First-principles data

The reaction F* + aniline → NHPh* + HF on Si3N4 (amorphous, 4.3 F and 4.3 NH per nm² of surface) (1.16 nm² cell, gas at 10 Pa) was studied in transition-state theory on HSE06-D3(BJ)//r²SCAN+rVV10 (remark: r2SCAN+rVV10 missed its lab check on sticking probabilities; its edge-sharing tetrahedra may be unusually reactive; one patch of a glass that a learned potential made; the slab has a lower form; with estimated vibrations), where its common logarithm of the forward reaction rate coefficient (per second, from the adsorbed state) at 250 °C equals -2.8.
The etch step HBr(g) → Br (on 1 Al) + H (on 1 O) (HBr splitting its H-Br bond, starting over Al and O) on a-Al2O3 surface at a coverage of 7.2 F nm⁻² (1.11 nm² cell) was studied in r²SCAN+rVV10 (remark: one patch of a glass that a learned potential made; the surface is metastable, as it has a lower form), where its scissile Br–H bond length in the transition structure equals 1.58 Å and its lower bound on the imaginary frequency of the transition state equals 446 cm-1.
N on O's site in amorphous In-Ga oxide (In:Ga = 2:1) (at an O site originally bonded to Ga at 1.86 Å, Ga at 1.94 Å, In at 2.26 Å) was studied in HISS (remark: a learned potential made the glass; not checked against measurements, and a related check on crystals missed; a single hole may be bound too weakly; one site in one model), where its effective electron–electron correlation energy U equals -0.77 eV.
One Ar atom in porous OSG (SiCOH) with CH3/Si = 2/3 (Si27C18O45H54 cell) (at one cell's lowest site, centred 2.88 Å from the nearest atom of the undisturbed glass, closest contact Ar to H 3.01 Å) was studied in PBE0-D3(BJ) on r²SCAN+rVV10 geometries (remark: not checked against measurements; the glass is a bond-switching model), where its gas insertion energy E_ins (w.r.t. the free gas, negative for binding) equals -0.19 eV.